Hf2WTiO8 [Imm2, orthorhombic]; MS1; magnetic moment per atom: 0.17 μB/atom
zirconium monosulfide (ZrS), (100) film, about 9 Å thick; AM05; workfunction: 3.02 eV
CaPd4In2 [P4_2/mnm, tetragonal], (100) surface plane, 3.9 Å film; r²SCAN; γ_surf: 1.25 J m⁻²
HfZrAs2S2 [C2, monoclinic], neutral Zr-on-Hf antisite (Zr_Hf), 30-atom cell; r2SCAN+D3(BJ)-ATM; mean density of states in a window of roughly ±0.4 eV centred on EF: 0.165 states/eV per atom
Pt3Ni2CuAl6 [Cmmm, orthorhombic], neutral Al-on-Ni antisite (Al_Ni), 24-atom cell; r²SCAN (remark: doubtful: a label or description may not fit the structure that was computed); mean outward displacement of first-shell atoms from the defect site: 0.052 Å
MgHg2Zn2Te5 [Imm2, orthorhombic]; SevenNet-0 (machine-learned potential); Voigt–Reuss–Hill shear modulus: 11.02 GPa; aggregate Young's modulus Y (VRH): 30.04 GPa; ν (Hill average): 0.363; longitudinal acoustic velocity (polycrystalline average): 2.933 km s⁻¹; transverse elastic wave velocity in the polycrystal: 1.361 km s⁻¹; θD^el: 141.8 K
RuCo2CuAl4 [C2/m, monoclinic], Mn dopant on a Co site (Mn_Co), 1 in 8; GGA-PBEsol; mean density of states in a window of roughly ±0.4 eV centred on EF: 0.483 states/eV per atom
Y2IrNi [Amm2, orthorhombic]; LDA; mean density of states in a window of roughly ±0.2 eV centred on EF: 0.684 states/eV per atom; average Fermi velocity: 3.661 10⁵ m/s
ScIn3S6 [R3, rhombohedral]; TASK; calculated max. energy gap near EF: 2.421 eV; calculated highest occupied to lowest unoccupied eigenvalue gap: 2.421 eV
Sr2ZnPAs [Cmc2_1, orthorhombic], (100) surface plane, 4.2 Å film; HSE; IP: 3.05 eV
PdAu14In [Amm2, orthorhombic]; r²SCAN; mean density of states in a window of roughly ±0.4 eV centred on EF: 0.272 states/eV per atom
NbRh8 [I4/mmm, tetragonal], (110) surface plane, 11.4 Å film; GGA-PBEsol; mean density of states in a window of roughly ±0.2 eV centred on EF: 1.361 states/eV per atom